{"formula": "Hf(HI)(NH)I2 adsorbate on the Hf/N-terminated HfN(100) facet", "xc": "rev-vdW-DF2", "remark": "the program warned about an electronic state", "length of the Hf–N bond in the adsorbed state [Å]": 1.98, "length of the N–H bond in the adsorbed state [Å]": 1.02}